Computed values

We ran HSE06 on Se on N's site in wurtzite AlN in P63mc (charge 0, spin 1/2, about Cs symmetry, nucleus: N with 4 Al at 1.86 to 1.90 Å, 1.88 Å from the atom with the most spin, mean of 2 alike) and found that its site-projected net spin of p character (PAW sphere) is 0.027 electrons.
We ran HSE06 on In on Hf's site next to Zr on Hf's site in monoclinic HfO2 in P21/c (charge +1, spin 1, about C1 symmetry, nucleus: O with 2 Hf at 2.07 to 2.11 Å and 1 O at 2.32 Å, 2.98 Å from the atom with the most spin) and found that its site-projected net spin of p character (PAW sphere) is 0.516 electrons.